Computed values

Compound; System; Theory; Remark; Passivation reaction energy (negative if exothermic) exchanging atoms with orthorhombic S8 and H2 molecules (Fermi level at mid-gap of amorphous InGaZnO4) [eV]; Reaction energy of passivation by H2S with release of 1/2 H2, Fermi level at midgap of amorphous InGaZnO4 (negative = exothermic) [eV]
vacant O site with SH introduced, near the interface of amorphous SiO2 on amorphous InGaZnO4; 1.3 Å into the a-InGaZnO4 from interface 1; r2SCAN; "one site in one model; a lower structure may be missing; the passivant doesn't stay bonded at the defect; includes a wider rearrangement of the stack; an unsure charge correction; not checked against measurements"; -1.30; -1.02